- 5-layer stack of MoS2 in AbA BaB CbC BaB AbA stacking, sites lettered from the bottom, anions in capitals: HSE06 on r2SCAN+rVV10 geometries (remark: not checked against measurements) mean electrostatic potential at layer 2's atoms minus layer 1's (from the bottom) 7.5 mV, mean electrostatic potential at layer 3's atoms minus layer 2's (from the bottom) 51.5 mV, mean electrostatic potential at layer 4's atoms minus layer 3's (from the bottom) -51.5 mV, mean electrostatic potential at layer 5's atoms minus layer 4's (from the bottom) -7.5 mV